First-principles data

According to HSE, tetragonal Ca2Zn7In (P-4m2, no. 115) has a mean density of states in a window of roughly ±0.4 eV centred on EF of 0.390 states/eV per atom.

At the GGA-PBEsol level, monoclinic La2PdZn (P21/m, no. 11) shows a formation enthalpy of -0.5 eV/atom.

According to GGA-PBEsol, tetragonal Zr2CuAuIn2 (P-4m2, no. 115) (remark: doubtful: two programs disagree under PBEsol) has an index of refraction n for 193 nm light of 1.401.

According to B3PW91, Ge incorporated on the P sublattice (site 1 of 2) in monoclinic Al2NP (Cm, no. 8) (1 in every 8 substituted) has a calculated energy gap between occupied and unoccupied states of 0.000 eV.

According to r²SCAN, neutral Bi on the Sr site in orthorhombic LiSrBi (Pnma, no. 62) (relative to the pure elements, supercell of 24 atoms) has a defect formation enthalpy ΔHf of 3.0 eV.

At the r²SCAN level, the (1 1 0) facet of tetragonal La3ZnIn2 (P4/mmm, no. 123) (film thickness 10.6 Å) shows a mean nearest-neighbour distance of 3.275 Å, a film thickness (nucleus to nucleus) of 8.420 Å and a shortest interatomic distance d_min of 3.120 Å.

According to r²SCAN, Ni incorporated on the Cu sublattice in orthorhombic IrCuZn6 (Pmm2, no. 25) (1 in every 4 substituted) has a unit cell dimension a of 4.255 Å, a lattice constant b of 5.282 Å, a c-axis length of 4.762 Å, an average bond length at the dopant site (12 nearest neighbors) of 2.630 Å and a volumetric strain based on volume per atom of -0.505 %.

At the rVV10 level, As incorporated on the Se sublattice (site 1 of 5) in trigonal Pt4SSe5Te2 (P3m1, no. 156) (1 in every 15 substituted) shows a mean density of states in a window of roughly ±0.4 eV centred on EF of 0.327 states/eV per atom.

According to r²SCAN+SOC, rhombohedral Y8P3Te4Se (R-3m, no. 166) has a mean density of states in a window of roughly ±0.4 eV centred on EF of 0.360 states/eV per atom.

According to r²SCAN, monoclinic Pb3S2Se (P21/m, no. 11) has a shortest interatomic distance d_min of 2.948 Å.

According to HSE, the (0 1 0) facet of monoclinic Pb3CdSeTe3 (Cm, no. 8) (film thickness 6.6 Å) has a calculated bandgap of 1.0 eV.

According to HISS, orthorhombic In2Ga3As2Sb3 (Imm2, no. 44) has a calculated minimum vertical band gap of 0.580 eV and a hole effective mass (harmonic mean over directions) of 0.090 m0.

According to GGA-PBEsol, TiCu5Au4 (C2/m) has a formation enthalpy of -0.1 eV/atom.

At the r²SCAN level, Fe incorporated on the Co sublattice in monoclinic LaRh2CoB (P2/m, no. 10) (1 in every 6 substituted) shows a mean density of states in a window of roughly ±0.4 eV centred on EF of 0.404 states/eV per atom, a spin polarisation near the Fermi level of -66.23 %, a net spin magnetisation per cell of 6.26 μ_B and a maximum spin magnetic moment on a single atom of 2.412 μ_B.

At the r²SCAN+D4 level, the (11-20) facet of rhombohedral Ba5Sr2 (R-3m, no. 166) (film thickness 10.2 Å) shows a γ_surf of 0.4 J m⁻².

At the HISS level, Te incorporated on the I sublattice (site 3 of 4) in triclinic HgI2Cl (P1, no. 1) (1 in every 16 substituted) shows a calculated largest eigenvalue gap in the neighborhood of the Fermi level of 1.857 eV, a calculated energy gap between occupied and unoccupied states of 1.857 eV, a net spin magnetisation per cell of 1 μ_B and a maximum spin magnetic moment on a single atom of 0.447 μ_B.